DFT results

monoclinic AlCdSiN3 [#4], under biaxial strain of -1.5% in the (100) plane / HSEsol / atomic volume 11 A^3/atom